- MoTi (Pm-3m): r²SCAN theoretical band gap 0.00 eV
- MgKSb (P4/nmm): HSE06 theoretical band gap 1.96 eV
- zinc-blende ZnS (F-43m), +1% biaxial strain in the (001) plane: HSE06@PBE theoretical band gap 3.30 eV [measured: unstrained ZnS (cubic, F-43m): band gap 3.8 eV (single crystal)]
- ordered Ge0.25Si0.75 (P3m1), +0.8% biaxial strain in the (0001) plane: GW (G0W0@PBE) theoretical band gap 0.83 eV